Simulation summary

LDA run on K2NaLiSSe (Pmm2, No. 25) finished: calculated energy band gap = 2.5 eV
r²SCAN0 run on In4GaSb5 (I-4) finished: calculated energy band gap = 1.3 eV; vs measured: Ga0.2In0.8Sb (alloy, F-43m): band gap 0.23 eV (polycrystal, 300 K, electrical and optical)
HSE06 run on La2SbS (C2/m, No. 12) finished: calculated energy band gap = 0.0 eV
r2SCAN run on ordered GaAs0.5Sb0.5 (P3m1, No. 156), +1.2% uniaxial strain along [11-20] finished: calculated energy band gap = 0.0 eV; vs measured: unstrained GaAs0.5Sb0.5 (alloy, F-43m): band gap 0.81 eV
HSEsol run on rhombohedral Ni3C, +2% biaxial strain in the (10-10) plane, other dimensions held finished: calculated energy band gap = 0.0 eV
HSE06 run on CuPbSb (P213, No. 198) finished: calculated energy band gap = 0.0 eV
HSE06 run on VRuAuZn (F-43m, No. 216) finished: calculated energy band gap = 0.0 eV
WC run on W2ZrTiN4 (P3m1, No. 156) finished: calculated energy band gap = 0.0 eV
r2SCAN run on BaPb2SrO4 (Cmmm, No. 65) finished: calculated energy band gap = 0.7 eV
GW (G₀W₀@HSE06) run on CaCdAsH (P63mc, No. 186) finished: calculated energy band gap = 2.3 eV
r2SCAN run on YbPt2Si2 (I4/mmm, No. 139) finished: calculated energy band gap = 0.0 eV
HSE06 run on Ga3SeS (P2/m) finished: calculated energy band gap = 0.0 eV
LDA (VWN) run on Hf3S3Se2Te (R3, No. 146) finished: calculated energy band gap = 0.3 eV
HISS+SOC run on Mg2BeZnSe4 (I-42m) finished: calculated energy band gap = 3.6 eV
RS-DDH run on ordered Ba0.5Sr0.5O2 (Cmmm, No. 65), -0.5% biaxial strain in the (100) plane finished: calculated energy band gap = 5.5 eV
HSE12 run on ZnAl3 (I4/mmm, No. 139) finished: calculated energy band gap = 0.0 eV